Calculated properties

1. ScUTe₃ in Cmcm: r²SCAN+rVV10 average atomic basin volume of scandium from Bader analysis 11.7 Å3, average atomic basin volume of uranium from Bader analysis 23.7 Å3, average atomic basin volume of tellurium from Bader analysis 38.1 Å3